First-principles data

With r2SCAN+rVV10, we obtain for Sr-åkermanite (strontium magnesium disilicate) a shear modulus μ of 49 GPa and a Young's modulus E of 125 GPa.
Calculations on Ni$_{21}$Sn$_{2}$B$_{20}$ (space group I4/mmm) with r2SCAN meta-GGA yield a shear modulus μ of 91 GPa and a Young's modulus E of 244 GPa.
Calculations on PrRhS$_{3}$ (space group Cmcm) with r2SCAN meta-GGA yield a shear modulus μ of 57 GPa and a Young's modulus E of 145 GPa.
With r2SCAN+rVV10, we obtain for La$_{3}$SbTe$_{3}$ (space group P2$_{1}$3) a shear modulus μ of 33 GPa and a Young's modulus E of 82 GPa.
With r2SCAN meta-GGA, we obtain for Li$_{9}$Co$_{8}$Al$_{19}$ (space group P-31m) a shear modulus μ of 73 GPa and a Young's modulus E of 181 GPa.
With r2SCAN meta-GGA, we obtain for Ca$_{3}$Y$_{3}$ScMg$_{22}$ (space group R3m) a shear modulus μ of 17 GPa and a Young's modulus E of 43 GPa.
Calculations on Na$_{2}$ZnSnO$_{4}$ (space group Pc) with r2SCAN meta-GGA yield a shear modulus μ of 23 GPa and a Young's modulus E of 63 GPa.
With r2SCAN+rVV10, we obtain for Lu4BiSb3 (space group Pm-3m) a shear modulus μ of 44 GPa and a Young's modulus E of 109 GPa.
With r2SCAN meta-GGA, we obtain for NaSrHO (space group Amm2) a shear modulus μ of 36 GPa and a Young's modulus E of 88 GPa.
Calculations on Sr$_{5}$Bi$_{2}$SnO$_{12}$ (space group P2$_{1}$/c) with r2SCAN meta-GGA yield a shear modulus μ of 57 GPa and a Young's modulus E of 148 GPa.
With r2SCAN meta-GGA, we obtain for CaCd(AsO4)(OH) (space group Pnnm) a shear modulus μ of 24 GPa and a Young's modulus E of 64 GPa.
With r2SCAN meta-GGA, we obtain for RbPt$_{2}$Zn$_{3}$ (space group Cmcm) a shear modulus μ of 25 GPa and a Young's modulus E of 68 GPa.
Calculations on Cr$_{3}$C$_{6}$Sb$_{2}$Te$_{2}$ (space group P-3m1) with r2SCAN meta-GGA yield a shear modulus μ of 31 GPa and a Young's modulus E of 77 GPa.
With r2SCAN meta-GGA, we obtain for Sr$_{4}$Ta$_{2}$O$_{9}$ (space group P2$_{1}$/c) a shear modulus μ of 62 GPa and a Young's modulus E of 159 GPa.
Calculations on Sr$_{3}$RhSn$_{3}$ (space group C2/m) with r2SCAN meta-GGA yield a shear modulus μ of 22 GPa and a Young's modulus E of 57 GPa.
Calculations on PaCo2Al (space group Fm-3m) with r2SCAN meta-GGA yield a shear modulus μ of 58 GPa and a Young's modulus E of 154 GPa.
With r2SCAN meta-GGA, we obtain for Co$_{4}$GeP$_{3}$ (space group Pm) a shear modulus μ of 118 GPa and a Young's modulus E of 295 GPa.
Calculations on ErPt$_{4}$In (space group F-43m) with r2SCAN meta-GGA yield a shear modulus μ of 60 GPa and a Young's modulus E of 163 GPa.
Calculations on Nb$_{4}$KrF$_{22}$ (space group P-1) with r2SCAN+rVV10 yield a shear modulus μ of 8 GPa and a Young's modulus E of 20 GPa.
Calculations on Ba$_{6}$Mg$_{19}$Al$_{4}$ (space group F-43m) with r2SCAN meta-GGA yield a shear modulus μ of 23 GPa and a Young's modulus E of 54 GPa.
Calculations on YZr$_{8}$N$_{9}$ (space group I4/mmm) with r2SCAN meta-GGA yield a shear modulus μ of 156 GPa and a Young's modulus E of 388 GPa.
With r2SCAN meta-GGA, we obtain for PdTaO4 (space group #65) a shear modulus μ of 76 GPa and a Young's modulus E of 201 GPa.
Calculations on Hf2Ti4HgC4Cl3 (space group P-3m1) with DFT (PBEsol) yield a shear modulus μ of 39 GPa and a Young's modulus E of 98 GPa.
With DFT (PBEsol), we obtain for V$_{2}$AsSe (space group P2$_{1}$/m) a shear modulus μ of 77 GPa and a Young's modulus E of 195 GPa.